Calculated properties

According to rev-vdW-DF2, solid Ti(C5H5)(NMe2)2Cl (molecular solid crystallizing in P21/c, primitive cell containing 4 formula units) (remark: this method missed its lab check on differences between like compounds) has a ZPE correction to the sublimation energy of -3.2 kJ/mol.